Crystal; Space group; System; Theory; Remark; Result
Sn2Ge3Se6; C2; -; r2SCAN+rVV10; doubtful: it includes the strain energy of another functional's geometry; formation enthalpy -0.3 eV/atom
Cd3HgSTe3; Pm; -; HSE06; -; average volume per atom 33 A^3/atom
post-perovskite MgGeO3; Cmcm; +0.75% uniaxial strain along [010]; r2SCAN; -; "longest O–neighbour distance in the first coordination sphere 2.035 Å; strain averaged over the two transverse directions -0.110 %"
orthorhombic AgAl2CaZn; Imm2; cell parameters taken from SrAgZnAl2; PBEsol; -; "mean NN distance 2.716 Å; ⟨d⟩ from the Ca site to its 16 NNs 3.421 Å"
wurtzite magnesium telluride; P63mc; -; LDA; -; energy difference ΔE with respect to the zincblende phase -1.11 meV atom⁻¹
BaNiPF; P4/nmm; -; r2SCAN; -; mean density of states in a window of roughly ±0.2 eV centred on EF 0.377 states/eV per atom
trigonal BiO6SbSr; P312; +1.5% [11-20] uniaxial strain; PBEsol; -; average volume per atom 15 A^3/atom
rhombohedral Ni4W; R-3m; -; PET-OMat-S (machine-learned potential); -; formation enthalpy 0.2 eV/atom
tetragonal BrCdCl2K; P4/mmm; -; vdW-DF-cx; -; average volume per atom 29 A^3/atom
tetragonal Br2Ca3IP; P4/mmm; -; optB88-vdW; -; effective mass of electrons 0.37 m_e
trigonal Al2InP3; P3m1; +1% equibiaxial strain in (0001); r2SCAN; -; "cell parameter a 4.007 Å; unit cell dimension c 9.691 Å; density 3.225 g cm⁻³; mean NN distance 2.396 Å; minimum distance from Al to its nearest neighbors 2.353 Å; longest Al–neighbour distance in the first coordination sphere 2.426 Å"
stannite-type CdCu2GeTe4; -; +0.8% [001] uniaxial strain; r2SCAN; -; average volume per atom 29 A^3/atom